am-HfO2 with a surface F concentration of 6.7 at./nm², surface O atom (bonded to Hf, and to W of the adsorbate; 2.6 Å below the adsorbate-free surface's top heavy atom) beside intact adsorbed WF6, areal coverage of 0.84 per square nanometer by r2SCAN ΔSCF on r2SCAN+rVV10 geometries (remark: its lab check passed, but had no case like this; one small patch, and a learned potential made the glass; the surface is metastable, as it has a lower form; a bond of the surface opens) -> O 1s core ionization energy (relative to the vacuum level of the surface with no adsorbate, calibrated using one experimental peak) 536.61 eV, O 1s core-level shift with respect to the substrate line 0.98 eV, initial-state contribution to the substrate-referenced oxygen 1s binding-energy shift 0.87 eV, final-state contribution to the O 1s core-level shift relative to the substrate peak 0.11 eV
hydroxylated wurtzite ZnO(10-10) with 3.0 on-top OH, 3.0 μ-OH and 3.0 H2O per square nanometre, surface O atom (bonded to Mo of the adsorbate; accepting an H bond from O; 2.0 Å above the adsorbate-free surface's top heavy atom) beside reacted MoF6 (turned into F6MoO (with O from the slab, on Zn)), areal coverage of 0.75 per square nanometer by PBEsol ΔSCF on r2SCAN+rVV10 geometries (remark: its lab check passed, but had no case like this; other products may be lower; less sure, as electrons probably drifted into a level that the hole pulls down) -> O 1s core ionization energy (relative to the vacuum level of the surface with no adsorbate, calibrated using one experimental peak) 536.15 eV, O 1s core-level shift with respect to the substrate line 1.11 eV
a-SiO2 (4.1 OH/nm²), surface O atom (bonded to Si, and to V of the adsorbate; accepting an H bond from O; 0.6 Å below the adsorbate-free surface's top heavy atom; one of 2 alike) beside the adsorbed product of the step O-H* + O-VOCl2* → (O)2VOCl* + HCl (earlier: VOCl3 binds at O-H and loses Cl as HCl), areal coverage of 0.69 per square nanometer by r2SCAN ΔSCF on r2SCAN+rVV10 geometries (remark: its lab check passed, but had no case like this; one small patch, and a learned potential made the glass; the surface is metastable, as it has a lower form; the product may have lower forms) -> O 1s core ionization energy (relative to the vacuum level of the surface with no adsorbate, calibrated using one experimental peak) 538.09 eV, O 1s core-level shift with respect to the substrate line -0.12 eV, initial-state contribution to the substrate-referenced oxygen 1s binding-energy shift 0.71 eV, final-state contribution to the O 1s core-level shift relative to the substrate peak -0.83 eV